{"formula": "orthorhombic Mg3VO4", "sg": "No. 65", "case": "temperature: 300, grain: 20", "xc": "Boltzmann equation in the hybrid HSE06", "remark": "without scattering by spins", "mean phonon thermal conductivity at 300 K from Boltzmann transport with the HSE06 hybrid functional [W/(m·K)]": 30.11, "phonon thermal conductivity κ_ph in the direction where it is lowest, from the Boltzmann equation with HSE06 at 300 K [W/(m·K)]": 26.79, "anisotropy factor κ_lat(max)/κ_lat(min) at T = 300 K from the BTE with the HSE06 hybrid functional": 1.26, "HSE06 mean lattice thermal conductivity κ_lat at 300 K including boundary scattering in 20 nm grains [W/(m·K)]": 10.5}